Crystal; Symmetry; System; Theory; Result
AlSiCN; P3m1, No. 156; -1.2% equibiaxial strain in (0001); DFT-HSE06; computed smallest valence-to-conduction band gap at the same k-point 5.497 eV
NaAgTe; P4/nmm; -; DFT-r2SCAN; computed smallest valence-to-conduction band gap at the same k-point 0.963 eV
Al2BAs3; Imm2, No. 44; +1% equibiaxial strain in (100); HSE03; "computed smallest valence-to-conduction band gap at the same k-point 1.554 eV; strain energy 2.632 meV/atom; direction-averaged in-plane stress σ_ip (positive for tension) 2.145 GPa"
ZnCa3O4; Cmmm, No. 65; -2.4% [001] uniaxial strain; DFT-PBEsol; computed smallest valence-to-conduction band gap at the same k-point 3.024 eV